DFT results

compound & method & remark & result \\
\hline
60HfO2-33ZrO2-7SrO glass (mol%) & r2SCAN+rVV10 & a learned potential made the glass & ⟨Z*⟩ of Hf 4.95 e; ⟨Z*⟩ of O -2.52 e; ⟨Z*⟩ of Sr 2.68 e; ⟨Z*⟩ of Zr 5.13 e \\
Al0.76Zr0.24O0.81N0.54 glass & r2SCAN+rVV10 & a learned potential made the glass & ⟨Z*⟩ of Al 2.77 e; ⟨Z*⟩ of N -2.59 e; ⟨Z*⟩ of O -2.23 e; ⟨Z*⟩ of Zr 4.59 e \\
80Al2O3-20Li2O glass (mol%) & r2SCAN+rVV10 & a learned potential made the glass & ⟨Z*⟩ of Al 2.67 e; ⟨Z*⟩ of Li 1.05 e; ⟨Z*⟩ of O -1.81 e \\
75Al2O3-25Sc2O3 glass (mol%) & r2SCAN+rVV10 & a learned potential made the glass & ⟨Z*⟩ of Al 2.80 e; ⟨Z*⟩ of O -1.99 e; ⟨Z*⟩ of Sc 3.52 e \\
amorphous Si75Zr25 oxynitride with 40% N & r2SCAN+rVV10 & a learned potential made the glass & ⟨Z*⟩ of N -2.44 e; ⟨Z*⟩ of O -2.04 e; ⟨Z*⟩ of Si 3.37 e; ⟨Z*⟩ of Zr 4.53 e \\
amorphous Sn70Ge30 oxide & r2SCAN+rVV10 & a learned potential made the glass & ⟨Z*⟩ of Ge 3.58 e; ⟨Z*⟩ of O -1.96 e; ⟨Z*⟩ of Sn 4.10 e \\
Al0.7Hf0.13Si0.09La0.08O1.447N0.109 glass & r2SCAN+rVV10 & a learned potential made the glass & ⟨Z*⟩ of Al 2.77 e; ⟨Z*⟩ of Hf 4.51 e; ⟨Z*⟩ of La 4.00 e; ⟨Z*⟩ of N -2.26 e; ⟨Z*⟩ of O -2.00 e; ⟨Z*⟩ of Si 3.16 e \\
Si0.75Al0.25O0.768N0.738 glass & r2SCAN+rVV10 & a learned potential made the glass & ⟨Z*⟩ of Al 2.74 e; ⟨Z*⟩ of N -2.22 e; ⟨Z*⟩ of O -1.89 e; ⟨Z*⟩ of Si 3.20 e \\
29.9Ta2O5-49.4TiO2-20.8GeO2 glass (mol%) & r2SCAN+rVV10 & a learned potential made the glass & ⟨Z*⟩ of Ge 4.06 e; ⟨Z*⟩ of O -2.43 e; ⟨Z*⟩ of Ta 6.24 e; ⟨Z*⟩ of Ti 4.99 e \\
44.9Nb2O5-33.3TiO2-21.7ZrO2 glass (mol%) & r2SCAN+rVV10 & a learned potential made the glass & ⟨Z*⟩ of Nb 6.27 e; ⟨Z*⟩ of O -2.56 e; ⟨Z*⟩ of Ti 5.16 e; ⟨Z*⟩ of Zr 5.69 e \\
Sn14As5Se72Te9 glass & r2SCAN+rVV10 & a learned potential made the glass & ⟨Z*⟩ of As 1.79 e; ⟨Z*⟩ of Se -0.80 e; ⟨Z*⟩ of Sn 2.98 e; ⟨Z*⟩ of Te 0.72 e \\
44.9Ta2O5-21.7BaO-18.8ZrO2-14.5GeO2 glass (mol%) & r2SCAN+rVV10 & a learned potential made the glass & ⟨Z*⟩ of Ba 2.92 e; ⟨Z*⟩ of Ge 3.75 e; ⟨Z*⟩ of O -2.35 e; ⟨Z*⟩ of Ta 5.73 e; ⟨Z*⟩ of Zr 5.25 e \\
74SnO2-15.6Ga2O3-10.4MgO glass (mol%) & r2SCAN+rVV10 & a learned potential made the glass & ⟨Z*⟩ of Ga 3.08 e; ⟨Z*⟩ of Mg 2.21 e; ⟨Z*⟩ of O -2.04 e; ⟨Z*⟩ of Sn 4.05 e \\
Ge40As25S35 glass & r2SCAN+rVV10 & a learned potential made the glass & ⟨Z*⟩ of As -0.27 e; ⟨Z*⟩ of Ge 2.01 e; ⟨Z*⟩ of S -2.03 e \\
amorphous Hf59Si41 oxynitride with 33% N & r2SCAN+rVV10 & a learned potential made the glass & ⟨Z*⟩ of Hf 4.71 e; ⟨Z*⟩ of N -2.69 e; ⟨Z*⟩ of O -2.30 e; ⟨Z*⟩ of Si 3.40 e \\
Al0.42Ba0.34B0.24O1.122N0.139 glass & r2SCAN+rVV10 & a learned potential made the glass & ⟨Z*⟩ of Al 2.52 e; ⟨Z*⟩ of B 1.90 e; ⟨Z*⟩ of Ba 2.63 e; ⟨Z*⟩ of N -2.10 e; ⟨Z*⟩ of O -1.89 e \\
56SiO2-44CaO glass (mol%) & r2SCAN+rVV10 & a learned potential made the glass & ⟨Z*⟩ of Ca 2.34 e; ⟨Z*⟩ of O -1.75 e; ⟨Z*⟩ of Si 3.05 e \\
Si0.91Sr0.09O0.472N0.959 glass & r2SCAN+rVV10 & a learned potential made the glass & ⟨Z*⟩ of N -2.31 e; ⟨Z*⟩ of O -1.96 e; ⟨Z*⟩ of Si 3.21 e; ⟨Z*⟩ of Sr 2.55 e \\
Ge21As9Se70 glass & r2SCAN+rVV10 & a learned potential made the glass & ⟨Z*⟩ of As 1.63 e; ⟨Z*⟩ of Ge 2.40 e; ⟨Z*⟩ of Se -0.94 e \\
Si0.66Zr0.19La0.15O0.609N0.877 glass & r2SCAN+rVV10 & a learned potential made the glass & ⟨Z*⟩ of La 4.16 e; ⟨Z*⟩ of N -2.60 e; ⟨Z*⟩ of O -2.22 e; ⟨Z*⟩ of Si 3.27 e; ⟨Z*⟩ of Zr 4.47 e \\
Ge43Si19Te38 glass & r2SCAN+rVV10 & a learned potential made the glass & ⟨Z*⟩ of Ge 1.01 e; ⟨Z*⟩ of Si 0.85 e; ⟨Z*⟩ of Te -1.57 e \\
As13Se58S29 glass & r2SCAN+rVV10 & a learned potential made the glass & ⟨Z*⟩ of As 1.67 e; ⟨Z*⟩ of S -0.50 e; ⟨Z*⟩ of Se -0.14 e \\
amorphous Si91Ca9 oxynitride with 12% N & r2SCAN+rVV10 & a learned potential made the glass; the cells have voids & ⟨Z*⟩ of Ca 2.34 e; ⟨Z*⟩ of N -1.94 e; ⟨Z*⟩ of O -1.69 e; ⟨Z*⟩ of Si 3.17 e \\
Si49Te51 glass & r2SCAN+rVV10 & a learned potential made the glass & ⟨Z*⟩ of Si 1.02 e; ⟨Z*⟩ of Te -0.98 e \\